Simulation summary

Within PBE, Cu3TeS3Cl (space group R3m) ((11-20) plane strained biaxially by +1%) is found to have a lowest optical-branch frequency at the BZ center (negative for an imaginary mode) of 54.00 cm⁻¹.
WTiS2Te2 (space group P-6m2) was studied in optB88-vdW, where its lowest optical-branch frequency at the BZ center (negative for an imaginary mode) equals -38.42 cm⁻¹.
Al2PAs (space group R3m) was studied in PBEsol, where its lowest optical-branch frequency at the BZ center (negative for an imaginary mode) equals 85.95 cm⁻¹.
cubic perovskite BaZrO3 (+4.5% biaxial (001) strain at constant perpendicular cell length) was studied in rigid-ion Morse (force field), where its lowest optical-branch frequency at the BZ center (negative for an imaginary mode) equals 111.2 cm⁻¹.